Simulation summary

Task: estimate the PBE0-D3(BJ)/SMD//B3LYP-D4 with no outer waters result for the aqueous conversion of [Ni(P2O7)(H2O)4]²⁻ (octahedral, triplet, ligand bound by 2 phosphoryl O) to [Ni(P2O7)(H2O)5]²⁻ (octahedral, triplet, ligand bound by 1 phosphoryl O) (balanced by liquid water; ligand, in any protonation state: pyrophosphate) (remark: not checked against measurements).
Answer: standard free energy change ΔG° at 25 °C 24.8 kJ mol⁻¹

Task: estimate the r²SCAN ΔSCF on r²SCAN+rVV10 geometries result for a C atom (in CO; bonded to O, and to Ru of the surface) of reacted W(CO)6 (split into C5O5W (on Ru) and CO (on Ru)) on (2×2)-O_hcp/Ru(0001) at θ_O = 0.25 (surface coverage 0.99 nm⁻²) (remark: its lab check passed, but had no case like this; other products may be lower).
Answer: C 1s core-level binding energy (CLBE, Fermi-level reference, aligned to one measured peak) 285.60 eV

Q: What does DD-RSH-CAM give for Al on Si's site in Si2CN4 (space group Aea2) (remark: a lower state may be missing; this method missed its lab check)?
A: The (0/+) level relative to the valence band maximum is 0.88 eV, the (0/+) level's depth below the conduction band minimum is 6.59 eV, the (-/0) level relative to the valence band maximum is 1.56 eV and the (-/0) level's depth below the conduction band minimum is 5.91 eV.

Task: estimate the LAK + defect scattering theory result for Rh at a substitutional site in Cu (space group Fm-3m).
Answer: residual resistivity increase per at.% of defects, dilute limit 3.40 μΩ cm per at.%

Task: estimate the r²SCAN-D4//ωB97X-D3(BJ) result for the dissociation of gaseous SnCl3(NH2) into SnCl3 and NH2 (remark: not checked against measurements).
Answer: bond strength (BDE, 0 K) 2.77 eV

Task: estimate the harmonic transition-state theory on optB88-vdW//rev-vdW-DF2 result for the reaction Ir(acac)2* → Ir(CH3C(O)CHC(CH2)O)(acac)* + H* on Si-terminated IrSi(011) (axes b < a < c) (acac: acetylacetonate) (remark: the same calculation in rev-vdW-DF2 missed its lab check on barriers).
Answer: log10(k_f/s⁻¹) at 200 °C 6.4, log10(k_f/s⁻¹) at 300 °C 7.3, log10(k_f/s⁻¹) at 400 °C 8.0 and log10 of the reverse rate coefficient in s⁻¹ per surface site at 300 °C, for unit coverages of the reacting species 9.9

Q: What does HSE06 hybrid DFT give for Ba2Cd3Bi4 (space group Cmce) (relaxed using the r2SCAN functional, a the shortest axis and b the longest) (remark: without dispersion, so weakly bound layers or chains may lie too far apart)?
A: The ρ₀λ product along a (constant mean free path approximation) is 19.9 ×10⁻¹⁶ Ω m², the ρ₀λ product along b (constant mean free path approximation) is 145 ×10⁻¹⁶ Ω m², the c-axis ρ₀λ figure of merit in the constant-mean-free-path approximation is 65.3 ×10⁻¹⁶ Ω m² and the ρ_0λ from the directionally averaged conductivity in the constant-mean-free-path approximation is 41.4 ×10⁻¹⁶ Ω m².

Q: What does PBE0-D3(BJ)//ωB97X-D3(BJ) give for the gas-phase dissociative electron attachment e⁻ + InCl2(OPh) → InCl(OPh) + Cl⁻ (remark: not checked against measurements)?
A: The thermochemical threshold at 0 K is 0.04 eV.

Q: What does rev-vdW-DF2 give for the reaction MoCp2* + H* → Mo(Cp)* + CpH* on Mo(111) (remark: this method missed its lab check; the saddle is only one stage's, and another may be higher; DFT didn't follow the whole path)?
A: The activation energy E_a (reference: reactants adsorbed separately) is 1.36 eV.

Task: estimate the r²SCAN+rVV10//rev-vdW-DF2 result for SiHF3* → SiHF2* + F* on Ni/Si-terminated NiSi(111) (remark: not checked against measurements).
Answer: reaction energy at infinite separation of the adsorbed species -1.04 eV

Q: What does r2SCAN meta-GGA give for a Zn atom (bonded to 5 O; to 4 O without the defect; 2.54 Å from the defect) at interstitial H (charge +1; as a hydroxyl; nearest metals Zn at 2.5 Å, Zn at 2.5 Å, Zn at 2.6 Å, Zn at 2.6 Å and Zn at 2.6 Å) in amorphous In-Zn mixed oxide with a molar In-to-Zn ratio of 1:3 (remark: not checked against measurements; a learned potential made the glass; includes a lasting rearrangement of the glass; without the cell's charged background, about 0.2 eV higher per unit of positive charge; with the core hole its sign may differ)?
A: The ΔE_B(Zn 1s, initial state) with respect to the pristine-film Zn average is -0.10 eV and the Zn 1s BE shift (initial state only, same atom, defective minus pristine) is -0.09 eV.

Q: What does HSE06 on r²SCAN+rVV10 geometries give for cubic rocksalt (B1) Ga0.75Sc0.25N with 12.5% yttrium substitution on the cation sublattice (unstressed, disorder represented by a single Ga30Sc12Y6N48 quasirandom cell) (remark: this method missed its lab check)?
A: The computed VBM–CBM gap (counting any defect levels) is 2.77 eV.

Q: What does RPBE//r²SCAN+rVV10 give for the etch step (*Ge)2(*SiH)SiH + H2O2(g) → (*Ge)2SiH(OH) + *SiH(OH) (H2O2 breaking the Si-Si dimer bond; Ge in place of two of the site's Si neighbours) on silicon (100)-(2×1) with a single hydrogen on each dimer atom (surface unit cell of 1.18 nm²) (remark: r2SCAN+rVV10 missed its lab check on barriers; a higher saddle may lie on the way; a lower path may exist; its electronic state is in doubt; other bonds change too; the etchant has already bound at the start; the saddle covers only part of the step; the saddle may be that of another motion)?
A: The transition-state energy relative to the final state, E_TS − E_FS is 5.06 eV.

Task: estimate the r2SCAN meta-GGA result for 1/6[11-2](111) slip in AlAs (space group F-43m) (glide set, p = 2×10²⁰ cm⁻³) (remark: not checked against measurements).
Answer: γ_usf with in-plane atomic positions held fixed and relaxation along the plane normal 1241 mJ/m², fractional slip displacement at the energy maximum, relaxed only along the plane normal 0.5, peak restoring shear stress from the GSFE curve, normal-only relaxation 17.04 GPa and generalised stacking fault energy at complete slip, with relaxation restricted to the normal direction 25.3 mJ/m²

Q: What does r2SCAN meta-GGA give for an O atom (bonded to 1 Ga and 3 Zn; 2.72 Å from the defect) at an O vacancy holding one H (charge +1; as H on metal; the missing O was bonded to 2 In and 2 Zn; nearest metals Zn at 1.8 Å, Zn at 1.8 Å, In at 2.6 Å, In at 2.7 Å and Ga at 2.8 Å) in amorphous InGaZnO4 (cooled at 270 K/ps) (remark: not checked against measurements; a learned potential made the glass; without the cell's charged background, about 0.2 eV higher per unit of positive charge; with the core hole its sign may differ)?
A: The ΔE_B(O 1s, initial state) with respect to the pristine-film O average is 0.28 eV and the O 1s BE shift (initial state only, same atom, defective minus pristine) is 0.02 eV.

Q: What does r²SCAN+rVV10 give for the reaction B-O + HCl → B-Cl + H-O of one molecule with one B-O bond in borophosphosilicate glass with three B and two P to 14 Si (modelled as Si28B6P4O75) (at one 1.35 Å bond picked as typical, with the attacked B bonded to 3 O, and the leaving O to 1 B and 1 Si at an angle of 142° to the bond, in the product) (remark: the glass is a bond-switching model)?
A: The atoms-in-molecules (AIM) charge on the B undergoing attack is 2.33 e, the net Bader charge on the departing O is -1.47 e, the atoms-in-molecules (AIM) net charge of the molecule's chlorine is -0.71 e and the Bader charge on the transferred H atom is 0.66 e.